## ScAlAs2S8 [P-4]
GGA-PBEsol results
remark: doubtful: the cell and its end members may not have kept one structure
energy relative to the composition-weighted average of ScAsS4 and AlAsS4 in their I-4 forms: 14.12 meV/atom

## Sc3AlAs4S16 [I-4]
r²SCAN results
remark: doubtful: the cell and its end members may not have kept one structure
energy relative to the composition-weighted average of ScAsS4 and AlAsS4 in their I-4 forms: 3.077 meV/atom

## ScAl3As4S16 [I-4]
DFT-LDA results
remark: doubtful: the cell and its end members may not have kept one structure
energy relative to the composition-weighted average of ScAsS4 and AlAsS4 in their I-4 forms: 10.10 meV/atom